HfTi2N3 in P4/nmm, C substituting for N (next to 6 Ti), 1 in 24 / SevenNet-l3i5 (machine-learned potential) / substitution energy: 1.41 eV
Ga7N2P2As3 in P1, S_N center (site 2 of 2), substitution level 1/4 / AM05 (remark: doubtful: it includes the strain energy of another functional's geometry) / substitution energy: -0.83 eV
L12 PtNi3 in Pm-3m, As substituting for Pt, 1 in 8 / r2SCAN (remark: doubtful) / substitution energy: -0.10 eV
Ti4C2GeSn in P-6m2, Zn_Sn center, substitution level 1/4 / MACE-MPA-0 (machine-learned potential) / substitution energy: 0.27 eV
PbCdSn2Se4 in P-1, Sb_Pb center, substitution level 1/4 / PBEsol / substitution energy: 1.10 eV
Ga4AlPSb4 in R3m, Zn_Ga center (site 3 of 4), substitution level 1/12 / HSE06 / substitution energy: 0.63 eV
Bi2MoO6 in P42/mnm, Nb_Mo center, substitution level 1/4 / PET-OMAD-S (machine-learned potential) / substitution energy: -1.79 eV
Ba2TiRuO6 in P4/mmm, P_O center (next to 2 Ru), substitution level 1/18 / HSE06 (remark: doubtful: it includes the strain energy of another functional's geometry) / substitution energy: 3.66 eV